DFT results

4H-SiC (P63mc), C on Si's site next to F on C's site, on the hexagonal site of Si and the quasi-cubic site of C, net spin 1 μB at charge 0 and 0 μB at charge -1 / DFT (r2SCAN) (remark: such values missed their lab check) / 0 K emission peak width (FWHM) for capture of a VBM hole by the -1 charge state: 0.55 eV
HfZrO4 (Pc), C on O's site, on the O site with 2 Hf + 2 Zr neighbours at a mean 2.19 Å, net spin 0 μB at charge +2 and 1 μB at charge +1, in a metastable form at charge +2 / hybrid DFT (HSE06) (remark: one charge is never the lowest (negative U); such values missed their lab check) / FWHM at 0 K of the luminescence from electron capture by a centre of charge +2: 0.55 eV
monoclinic ZrO2 (P21/c), substitutional Ir impurity at the Zr site, total magnetic moment 1 μB for q = 0 and 0 μB for q = -1 / hybrid DFT (HSE06) (remark: the host also self-traps holes; such values missed their lab check) / 0 K emission peak width (FWHM) for capture of a VBM hole by the -1 charge state: 0.51 eV
zircon (ZrSiO4), vacancy on the Si sublattice, spin-polarized, total moment 0 μB at charge state -2 and 1 μB at charge state -3, not the lowest-energy structure but a metastable one at charge state -3 / DD-r2SCAN (remark: one charge is never the lowest (negative U); such values missed their lab check) / 0 K emission peak width (FWHM) for capture of a VBM hole by the -3 charge state: 0.55 eV
wurtzite AlN, substitutional Os impurity at the Al site, total magnetic moment 1 μB for q = 0 and 2 μB for q = -1 / hybrid DFT (HSE06) (remark: such values missed their lab check) / FWHM at 0 K of the luminescence from electron capture by a centre of charge 0: 0.51 eV / 0 K emission peak width (FWHM) for capture of a VBM hole by the -1 charge state: 0.51 eV
beta-Ga2O3 (C2/m), vacancy on the O sublattice neighboring a substitutional S impurity at the O site, 3-fold Ga-coordinated O site (mean distance 1.91 Å) and 4-fold Ga-coordinated O site (mean distance 2.01 Å), total magnetic moment 0 μB for q = +2 and 1 μB for q = +1, metastable configuration for q = +1 / HISS (remark: one charge is never the lowest (negative U); the host also self-traps holes; such values missed their lab check) / 0 K emission peak width (FWHM) for capture of a VBM hole by the +1 charge state: 0.57 eV
tetragonal TiSrO3 (I4/mcm), substitutional Mo impurity at the Ti site, total magnetic moment 2 μB for q = 0 and 3 μB for q = -1 / DD-r2SCAN (remark: depends on the cell's size; may include a distortion of the host itself; such values missed their lab check) / 0 K emission peak width (FWHM) for capture of a VBM hole by the -1 charge state: 0.52 eV
Si2N2O (Cmc21), Sb on Si's site, net spin 1 μB at charge -2 and 0 μB at charge -3, in a metastable form at charge -2 / DFT (r2SCAN) (remark: one charge is never the lowest (negative U); the same atoms are lower as another defect; such values missed their lab check) / 0 K emission peak width (FWHM) for capture of a VBM hole by the -3 charge state: 0.55 eV
rhombohedral LaAlO3 (R-3c), vacancy of O, net spin 1 μB at charge +1 and 0 μB at charge 0 / DD-r2SCAN (remark: such values missed their lab check) / FWHM at 0 K of the luminescence from electron capture by a centre of charge +1: 0.53 eV / 0 K emission peak width (FWHM) for capture of a VBM hole by the 0 charge state: 0.56 eV
β-Si3N4 (P63/m), Tc on Si's site, net spin 1 μB at charge 0 and 0 μB at charge -1 / DD-r2SCAN (remark: such values missed their lab check) / FWHM at 0 K of the luminescence from electron capture by a centre of charge 0: 0.52 eV / 0 K emission peak width (FWHM) for capture of a VBM hole by the -1 charge state: 0.52 eV
zinc-blende GaAs (F-43m), Sn on Ga's site next to a vacancy of Ga, net spin 2 μB at charge 0 and 1 μB at charge -1 / HISS (remark: such values missed their lab check) / 0 K emission peak width (FWHM) for capture of a VBM hole by the -1 charge state: 0.09 eV
monoclinic HfO2 (P21/c), Ti on Hf's site next to interstitial N, net spin 0 μB at charge +3 and 1 μB at charge +2, in a metastable form at charge +2 / hybrid DFT (HSE06) (remark: it has rearranged away from the named sites; the host also self-traps holes; such values missed their lab check) / 0 K emission peak width (FWHM) for capture of a VBM hole by the +2 charge state: 0.54 eV